Calculated properties

Tricarbonyl(trimethylenemethane)ruthenium adsorbed on a full inhibitor layer of 2,2,6,6-tetramethyl-3,5-heptanedione (enol) (bound by Hthd + OH* → C11H19O2* + H2O; 1.4 per nm²), less one molecule per cell, on amorphous SiO2 with 4.1 OH per nm² (1.45 nm² cell) was studied in transition-state theory on ωB97M-V//r²SCAN+rVV10 (remark: not checked against measurements; one patch of a glass that a learned potential made; the slab has a lower form; with estimated vibrations), where its Arrhenius activation energy of molecular desorption (250 °C) equals 0.77 eV, its log10 of the rate constant of molecular desorption in s⁻¹ (150 °C) equals 8.4, its log10 of the rate constant of molecular desorption in s⁻¹ (250 °C) equals 10.2 and its log10 of the rate constant of molecular desorption in s⁻¹ (350 °C) equals 11.3.